Calculations on Pb substituting for Nb in NbRu2Al [Fm-3m] (1 in 8) with PBEsol yield a density of states within about 0.4 eV of the Fermi level of 0.291 states/eV per atom.
Calculations on Ag replacing Mg (AgMg) in MgNiIn5 [P4/mmm, No. 123] (1 out of 4) with r²SCAN yield a density of states within about 0.4 eV of the Fermi level of 0.413 states/eV per atom.
Calculations on IrPt3Ni3(10-11) [R-3, No. 148] (11.0 Å thick film) with r²SCAN yield a work function of 5.19 eV.
Calculations on Y2GaTe(001) [Cmcm, No. 63] (6.2 Å thick film) with HSE06 yield a calculated band gap of 0.00 eV.
Calculations on the (010) surface of NiCu5Al4 [Cm] (6.1 Å film) with HSE06 (remark: doubtful: it includes the strain energy of another functional's geometry) yield a surface energy of 1.42 J/m2.
With HISS, we obtain for La2Rh2Au(110) [Cmmm, No. 65] (3.8 Å thick film) (remark: doubtful: it includes the strain energy of another functional's geometry) a surface energy of 1.04 J/m2.
With PBEsol, we obtain for the neutral C interstitial (C(i)) in Ru2CoAl3 [P4/nmm, No. 129] (24 atoms/cell) a density of states within about 0.4 eV of the Fermi level of 0.448 states/eV per atom.
Calculations on Na7Ag5Sb4O16 [P2, No. 3] with GW (G0W0@r2SCAN) yield a calculated band gap of 2.21 eV.
With SCAN, we obtain for a neutral Ge interstitial in SnGe2Si5 [P3m1] (48-atom cell) a density of states within about 0.4 eV of the Fermi level of 0.209 states/eV per atom.
With CAM-B3LYP, we obtain for InGaSSe [R3m] a calculated widest gap near the Fermi level of 3.883 eV and a calculated gap between filled and empty levels of 3.883 eV.
With r²SCAN, we obtain for Sb substituting for Sn (next to 2 Ge and 2 Sn) in Si2GeSn [Pmm2] (1 in 8) a density of states within about 0.4 eV of the Fermi level of 0.184 states/eV per atom.
With optB88-vdW, we obtain for the (10-11) surface of BaCaBiBr [R-3m] (9.0 Å film) (remark: doubtful: it includes the strain energy of another functional's geometry) a surface energy of 0.55 J/m2.
With r2SCAN+D3(BJ), we obtain for a neutral Ga-site vacancy (VGa) (next to 4 As) in In3Ga4P4As3 [R3m, No. 160] (42 atoms/cell) (remark: doubtful: the moment doesn't fit the electron count, so bands are partly filled on this k-mesh) a net spin moment of the cell of 0.556 μB and a largest spin moment on one atom of 0.052 μB.
Calculations on half-Heusler LiZnAs(110) [F-43m, No. 216] (4.2 Å thick film) with HSE06 yield a mean distance to the nearest neighbour of 2.486 Å, a distance between the film's outermost nuclei of 2.497 Å and a shortest distance between two atoms of 2.429 Å.
With r2SCAN-L, we obtain for Ir4CuGa3 [Fmmm, No. 69] a density of states within about 0.4 eV of the Fermi level of 0.361 states/eV per atom.
With r²SCAN, we obtain for Ti replacing Y (TiY) in LaYRu2Zn [Cm, No. 8] (1 out of 6) a density of states within about 0.4 eV of the Fermi level of 0.713 states/eV per atom.
With r2SCAN+D4, we obtain for a neutral Cu interstitial in BeHgZn2Te4 [I-4] (32-atom cell, from the pure elements) a defect formation energy of 2.22 eV.
With HSE06, we obtain for Zr3Mn2Au(110) [P4/mmm, No. 123] (8.9 Å thick film) a density of states within about 0.2 eV of the Fermi level of 0.650 states/eV per atom, a spin polarisation near the Fermi level of -7.96 % and a largest spin moment on one atom of 3.686 μB.
With r2SCAN+rVV10, we obtain for the neutral F self-interstitial (F(i)) in ScInCrF6 [C2, No. 5] (27 atoms/cell) a net spin moment of the cell of 11 μB and a largest spin moment on one atom of 3.305 μB.
With r²SCAN, we obtain for a neutral Sn-site vacancy (VSn) in Zr2Sn [I4/mcm, No. 140] (24 atoms/cell) a density of states within about 0.4 eV of the Fermi level of 0.639 states/eV per atom.
With PET-OMat-S+D3(BJ) (machine-learned potential), we obtain for In replacing Hg (InHg) in CdHgTe2 [P3_121, No. 152] (1 out of 9) a substitution energy of -0.21 eV.
Experimentally, ZnV2O4 (spinel) has an ordered moment of 0.6 μB (for V, approximate, below Néel temperature). With PBEsol+SOC, we obtain for ZnV2O4 [P3m1, No. 156] a density of states within about 0.4 eV of the Fermi level of 0.595 states/eV per atom, a largest spin moment on one atom of 1.881 μB and a largest orbital moment on one atom, in size of 0.042 μB.
Calculations on MgRuO4(001) [P2_1/c, No. 14] (7.5 Å thick film) with PBEsol+DMFT yield a largest lasting moment of a d shell in the paramagnet of 1.228 μB and a largest instantaneous moment of a d shell of 1.972 μB.
With MS1, we obtain for Ga replacing Sn (GaSn) (next to 3 S and 3 Se) in Sn2GeS2Se4 [P3m1, No. 156] (1 out of 8) a calculated gap between filled and empty levels of 0.000 eV.